At the DFT (r2SCAN) level, Ca<sub>2</sub>Cu<sub>3</sub>AlGe<sub>4</sub> (P-4m2) shows a bulk modulus K of 85 GPa.
According to DFT (PBEsol), orthorhombic Y2TiO5 (Pnma) has a bulk modulus K of 145 GPa.
According to DFT (r2SCAN), La<sub>3</sub>ZnO (Imma) has a bulk modulus K of 66 GPa.
According to DFT (r2SCAN), Hf<sub>5</sub>BN<sub>4</sub> (I4/m) has a bulk modulus K of 255 GPa.